Calculated properties

Compound  Symmetry  System  Functional  Remark  Result
Cs3GeF7  P4/mbm  antimony atom occupying a germanium lattice site (SbGe), on 1 of 4 sublattice sites  r²SCAN+D3(BJ)  -  total magnetic moment per cell 1 μB; largest local spin magnetic moment μ_spin 0.227 μB
TiSnS2Se2  P-3m1  niobium atom occupying a titanium lattice site (NbTi), on 1 of 4 sublattice sites  r²SCAN+D3(BJ)  doubtful  total magnetic moment per cell 1 μB; largest local spin magnetic moment μ_spin 0.435 μB
chalcopyrite CuAlS2  -  tellurium atom occupying an aluminum lattice site (TeAl), on 1 of 8 sublattice sites  DFT (PBEsol)  doubtful  total magnetic moment per cell 0.311 μB; largest local spin magnetic moment μ_spin 0.066 μB
corundum-type In2O3  R-3c  gold atom occupying an indium lattice site (AuIn), 3.57% Au-doped  r2SCAN meta-GGA  -  total magnetic moment per cell 2 μB; largest local spin magnetic moment μ_spin 0.886 μB
macedonite (PbTiO3)  -  tellurium atom occupying a lead lattice site (TePb), on 1 of 8 sublattice sites  MGGAC  -  total magnetic moment per cell 2.004 μB; largest local spin magnetic moment μ_spin 0.267 μB
A-site-ordered spinel CuGaCr4S8  -  neutral interstitial chromium (Cr_i), cell size N_atoms = 28  DFT-LDA  not the ground state  total magnetic moment per cell 28.04 μB; largest local spin magnetic moment μ_spin 3.716 μB
α-CuGaO2  -  zirconium atom occupying a copper lattice site (ZrCu), 7.69% Zr-doped  DFT (PBEsol)  -  total magnetic moment per cell 1.002 μB
RbFeS2O8  P-3  neutral interstitial sulfur (S_i), cell size N_atoms = 36  r²SCAN-L  not the ground state  total magnetic moment per cell 15 μB; largest local spin magnetic moment μ_spin 4.042 μB
Na2LiCoH6  P-3m1  neutral lithium antisite on the cobalt site (LiCo), cell size N_atoms = 60  r2SCAN meta-GGA  -  total magnetic moment per cell 2 μB; largest local spin magnetic moment μ_spin 0.218 μB
ordered Rb0.5K0.5LiSe  P4mm  arsenic atom occupying a selenium lattice site (AsSe) (site 2 of 2), on 1 of 8 sublattice sites  HSE06 hybrid DFT  -  total magnetic moment per cell 1 μB; largest local spin magnetic moment μ_spin 0.453 μB
Mg3V2O8  Cmce  tin atom occupying a vanadium lattice site (Sn_V), on 1 of 4 sublattice sites  r²SCAN+rVV10  -  total magnetic moment per cell 1 μB; largest local spin magnetic moment μ_spin 0.360 μB
RbBaRhF6  F-43m  calcium atom occupying a rubidium lattice site (CaRb), on 1 of 4 sublattice sites  r²SCAN+D3(BJ)-ATM  -  total magnetic moment per cell 1 μB; largest local spin magnetic moment μ_spin 0.197 μB
beta-CoSO4  -  fluorine atom occupying an oxygen lattice site (FO) (3-fold site), on 1 of 32 sublattice sites  DFT (PBEsol)  not the ground state  total magnetic moment per cell 23 μB; largest local spin magnetic moment μ_spin 2.496 μB
Rb2LiLuCl6  Fm-3m  sulfur atom occupying a chlorine lattice site (SCl), on 1 of 24 sublattice sites  vdW-DF-cx  -  total magnetic moment per cell 0.999 μB; largest local spin magnetic moment μ_spin 0.463 μB
ordered In0.5Ga0.5P0.75As0.25  Pm  germanium atom occupying an indium lattice site (GeIn) (site 1 of 4), on 1 of 8 sublattice sites  BEEF-vdW  doubtful  total magnetic moment per cell 0.219 μB; largest local spin magnetic moment μ_spin 0.034 μB
NiSeO4  Cmcm  tellurium atom occupying a selenium lattice site (TeSe), on 1 of 6 sublattice sites  SCAN+rVV10  -  total magnetic moment per cell 12 μB; largest local spin magnetic moment μ_spin 1.708 μB
BiCrO3  Pnma  Sb substituting for Bi, 1 in 8  DFT-LDA  not the ground state  total magnetic moment per cell 24 μB; largest local spin magnetic moment μ_spin 2.959 μB
PbZrO3  P21/c  phosphorus atom occupying an oxygen lattice site (PO) (next to 3 Zr), on 1 of 24 sublattice sites  r2SCAN meta-GGA  -  total magnetic moment per cell 1 μB; largest local spin magnetic moment μ_spin 0.404 μB
Co3Ni5Cu2  P3m1  aluminum atom occupying a nickel lattice site (AlNi) (site 5 of 5), 20% Al-doped  DFT (PBEsol)  doubtful  total magnetic moment per cell 7.278 μB
HMnOCl  Cmc21  neutral missing manganese atom (VMn), cell size N_atoms = 32  DFT (PBEsol)  -  total magnetic moment per cell 5.03 μB; largest local spin magnetic moment μ_spin 4.245 μB
Li2O  Pnma  Ni substituting for Li (3-fold site), 1 in 32  DFT (PBEsol)  -  total magnetic moment per cell 1 μB; largest local spin magnetic moment μ_spin 0.866 μB
SnGe5Si8  Cm  neutral missing silicon atom (VSi) (site 4 of 8), cell size N_atoms = 42  optB88-vdW  doubtful  total magnetic moment per cell 0.242 μB; largest local spin magnetic moment μ_spin 0.042 μB
akimotoite (MgSiO3)  R-3  Be substituting for Si, 1 in 14  r²SCAN+D3(BJ)  -  total magnetic moment per cell 2 μB; largest local spin magnetic moment μ_spin 0.485 μB
CrMn2Ga  Fm-3m  neutral missing manganese atom (VMn), cell size N_atoms = 32  DFT (PBEsol)  doubtful: the cell, or its vacuum, may be too small for this result  total magnetic moment per cell 8.872 μB; largest local spin magnetic moment μ_spin 1.719 μB